Simulation summary

wurtzite GaN in P63mc, Li on Ga's site next to P on N's site, charge +1, spin 1/2, about C1 symmetry, nucleus: Ga with 4 N at 1.93 to 1.99 Å, 3.01 Å from the atom with the most spin by HSE (remark: this charge is never the stable one; rough, as it's sensitive to the k-mesh; the isotropic part lacks core polarization) → principal value of A(⁶⁹Ga) closest to zero 20.7 MHz, intermediate-magnitude principal value of the ⁶⁹Ga hyperfine tensor 21.5 MHz, ⁶⁹Ga A-tensor eigenvalue of largest magnitude 27.3 MHz
Si (Fd-3m) with S on 1.56% of the Si sites (7.7×10²⁰ cm⁻³), periodic array of neutral dopants, at the undoped r2SCAN lattice, no spin-orbit coupling by LAK on r²SCAN geometries (remark: not checked against measurements; its carriers are neither clearly free nor bound; the conduction band edge is ill-defined) → doping-induced energy shift of the bottom level of the split CB edge manifold -0.273 eV, spectral weight of the lowest CBM-derived level 47 %, shift of the second-lowest split CBM level upon doping -0.004 eV, spectral weight of the second-lowest sublevel of the split CBM 23 %, energy change from undoped to doped crystal for the third-lowest sublevel of the conduction band minimum 0.259 eV, share of spectral weight in the third-lowest sublevel of the split CBM 27 %
O vacancy in the vicinity of the a-InGaZnO$_{4}$/a-SiO$_{2}$ interface, at a depth of 5.6 Å in amorphous SiO$_{2}$ from interface 1, 2-fold coordinated by Si, E$_{F}$ = E$_{VBM}$ of a-InGaZnO$_{4}$, relative to molecular O$_{2}$ by r²SCAN (remark: one site in one model; a lower state of another sort isn't counted; not converged with the cell's size; not checked against measurements) → E^f (q = +2) 0.43 eV
[Bi(C$_{3}$H$_{4}$N$_{2}$)$_{2}$(H$_{2}$O)$_{6}$]³⁺ in aqueous solution, distorted dodecahedral, singlet, ligand bound by 2 ring N, protonated at ring N ×2; ligand, in any protonation state: pyrazole by B3LYP-D4/C-PCM with no outer waters → shortest bond length from Bi to the ligand's ring N 2.394 Å, longest bond length from Bi to the ligand's ring N 2.400 Å, d$_{min}$(Bi–OH2) 2.499 angstrom, longest Bi–water bond distance 2.687 angstrom